- Pb3SiO5 (I4/mcm), lattice parameters set to Ba3SiO5 values: DFT-r2SCAN computed smallest direct gap 2.252 eV
- Mg3BeZn2S6 (Cm): DFT-HSE06 computed smallest direct gap 4.260 eV
- BaSrPb (P4/nmm), lattice parameters set to BaCaPb values: DFT-r2SCAN (remark: doubtful: the gap is so narrow that the bands may be crossed or inverted) computed smallest direct gap 0.125 eV
- NaPbLaBr6 (P3): AM05 computed smallest direct gap 3.056 eV
- Fr3RbK2Bi2 (P3m1), lattice parameters set to Cs3RbK2Bi2 values: DFT-HSE06 computed smallest direct gap 0.327 eV
- RbAg3S2 (C2/m): DFT-PBEsol computed smallest direct gap 0.291 eV
- Li2PdBr6 (R-3): HSE12 computed smallest direct gap 2.419 eV
- C5H7N3O3 (P2_1/c), at a pressure of 2 GPa: HSE06+D3(BJ) computed smallest direct gap 3.129 eV